Meep, on r²SCAN+D4 with the gap of HSE06 run on rhombohedral Sb2Te3 [R-3m] finished: wire-grid extinction ratio (ER) at λ = 248 nm = 11.6 dB, 248 nm transmittance as a wire-grid polarizer = 40 %
r²SCAN+rVV10 run on Fe7Co [Im-3m] finished: atomic volume = 11.5 Å³ per atom
r²SCAN+rVV10 run on CaLa2Sb2 [I4/mmm] finished: atomic volume = 33.2 Å³ per atom
PBE0 run on SnZrO4 [P2/c] finished: calculated E_g = 6.06 eV
r2SCAN run on ZnPd4 [R-3m] finished: G = 58 GPa, modulus of elasticity = 155 GPa
G0W0 from HSE06 with spin-orbit coupling run on CdIn4Sb4S [R3m] finished: E_inv (G0W0, negative for inverted bands) = 0.07 eV
PBEsol run on AlV2N [P63/mmc] finished: calculated E_g = 0.00 eV
r2SCAN run on zinc-blende BeSe [F-43m], (110) surface finished: specific surface energy = 0.57 J/m²
r²SCAN+rVV10 run on TaSbO5 [Cc] finished: formation energy = -2.33 eV/atom
r2SCAN run on CrAg2O2 [P-3m1] finished: largest local moment = 2.30 μ_B, μ_0M = 0.49 T, magnitude of the spin polarisation of the Fermi-level density of states = 84 %, ferromagnetic stabilization energy relative to the lowest competing magnetic order = 6 meV per magnetic atom
r2SCAN run on Zr6CN2 [P42/mnm] finished: min ω_opt(Γ) = 68 cm-1, highest Γ-point phonon frequency without LO–TO splitting = 589 cm-1
r2SCAN run on Fe7Sc3B2 [P63/mmc] finished: magnetic moment per atom = 1.06 μB per atom
r2SCAN run on CoBa2TeO6 [P-3m1] finished: magnetic moment per atom = 0.00 μB per atom
AMSET without the carriers' screening of phonons (r²SCAN's bands fitted to HSE06's, with spin-orbit coupling) run on Ga2Ca3P4 [C2/c] finished: polar optical phonon (POP) fraction of intrinsic hole scattering at 600 K = 99 %, p-type power factor anisotropy at 600 K (AMSET, best-axis peak over worst-axis value at the same doping) = 2.1, maximum p-type power factor along the best axis at 600 K from AMSET = 5.8 μW/(cm K²), hole conductivity σ_p from AMSET (10¹⁹ holes/cm³, 600 K) = 42 S/cm, hole mobility at p = 10¹⁹ cm⁻³ and 600 K (AMSET) = 26 cm²/Vs
PBEsol run on MnU [Fd-3m] finished: crystallographic density D_x = 16.12 g/cc, ΔE vs. competing phases = 18 meV per atom, electronic DOS g(E_F) = 1.15 per eV per atom
HSE06 run on SbO5P [C2/c] finished: calculated E_g = 4.90 eV